Simulation summary

At the transition-state theory on RPBE level, a single Cu adatom atop a coherently strained Ru monolayer on Cu(111) (remark: not checked against measurements; the adatom is metastable, as it's lower once it enters or rearranges the surface; the adatom is partly embedded, or the surface buckles under it; the program warned about an electronic state; the added element's arrangement is assumed; the prefactor is assumed, and may be tenfold off; only a scale, as the barrier is under 3 kT) shows a rate per path of hopping in the easiest direction (250 °C) of 5.7e+11 s⁻¹ and a rate per path of hopping in the easiest direction (400 °C) of 1.4e+12 s⁻¹.
According to transition-state theory on PBEsol with r2SCAN+rVV10's prefactor, an isolated Cu adatom on Mo(110) with 25% Sb in the top layer (remark: not checked against measurements; the added element's arrangement is assumed) has a rate per path of hopping in the easiest direction (25 °C) of 9.6 s⁻¹, a rate per path of hopping in the easiest direction (100 °C) of 2000 s⁻¹, a rate per path of hopping in the easiest direction (250 °C) of 840000 s⁻¹ and a rate per path of hopping in the easiest direction (400 °C) of 2.4e+07 s⁻¹.